DFT results

crystal	case	theory	remark	result
slab model of the monoclinic HfO2 (100) surface (P21/c, free-standing, 6 cation layers)	1×2 lateral cell, bare surfaces	r²SCAN+rVV10	this method missed its lab check	cation layer 1–2 spacing change vs. bulk (layer 1 at surface, avg. of both sides) -2.2 %; cation layer 2–3 spacing change vs. bulk (layer 1 at surface, avg. of both sides) 0.2 %; cation layer 3–4 spacing change vs. bulk (layer 1 at surface, avg. of both sides) -0.2 %
free-standing Hf0.5Zr0.5O2 slab (parent phase: tetragonal P42/nmc, orientation: (001), cation layers: 4)	indices defined for lattice constants 3.6, 3.6, 5.2 Å, hafnium and zirconium occupying alternate planes, nothing adsorbed	r²SCAN+rVV10	this method missed its lab check; it may have no barrier to the lower form; only metastable	cation layer 1–2 spacing change vs. bulk (layer 1 at surface, avg. of both sides) 2.0 %; cation layer 2–3 spacing change vs. bulk (layer 1 at surface, avg. of both sides) 1.6 %
a free-standing (110) film of 6 cation layers cut from tetragonal (P42/nmc) ZrO2	indexed on a 3.6 × 3.6 × 5.2 Å cell, with 1 × (O replaced by NH) on each face per 26 Å² cell	r²SCAN+rVV10	not checked against measurements; it may have no barrier to the lower form; only metastable	cation layer 1–2 spacing change vs. bulk (layer 1 at surface, avg. of both sides) 0.9 %; cation layer 2–3 spacing change vs. bulk (layer 1 at surface, avg. of both sides) 1.4 %; cation layer 3–4 spacing change vs. bulk (layer 1 at surface, avg. of both sides) 0.6 %